DFT results

Q: What does MS-B86bl give for a neutral Sn vacancy (site 1 of 2) in CaSn2Bi2 in Cmcm (30-atom cell)?
A: The density of states within about 0.4 eV of the Fermi level is 0.489 states/eV per atom.

Q: What does LMBJ give for Cl incorporated on the C sublattice (site 2 of 5) in SiC in P3m1 (1 in every 20 substituted) (remark: doubtful)?
A: The net spin moment of the cell is 0.104 μB and the largest spin moment on one atom is 0.001 μB.